Computed values

formula  symmetry  case  functional  remark  result
HfO2  Pca21  Sr on Hf's site next to Sr on Hf's site, charge 0, spin 1, about C1 symmetry, nucleus: O with 2 Hf at 2.02 to 2.07 Å, 1 O at 2.23 Å and 1 Sr at 2.57 Å, 3.14 Å from the atom with the most spin  HSE06  the electron may be partly the host's own  ¹⁷O Fermi contact term -25.9 MHz; electron–nuclear dipolar coupling constant T for ¹⁷O (A∥ = A$_{iso}$ + 2T) -40.8 MHz; ¹⁷O quadrupole coupling constant -8.70 MHz; EFG asymmetry parameter η 0.43; ∫(ρ↑ − ρ↓) dV over the atom's Voronoi cell 0.512 electrons; spin-up minus spin-down s occupation in the atom's PAW sphere 0.010 electrons
α-aluminum oxide  -  vacancy–gallium complex (Va$_\text{Al}$–Ga$_\text{Al}$), charge -1, spin 1, about C1 symmetry, nucleus: O with 3 Al at 1.87 to 1.99 Å, 7.0 Å from the atom with the most spin  PBEsol on HSE06 geometries  -  ¹⁷O Fermi contact term -12.7 MHz; electron–nuclear dipolar coupling constant T for ¹⁷O (A∥ = A$_{iso}$ + 2T) -43.0 MHz; ¹⁷O quadrupole coupling constant -7.90 MHz; ∫(ρ↑ − ρ↓) dV over the atom's Voronoi cell 0.560 electrons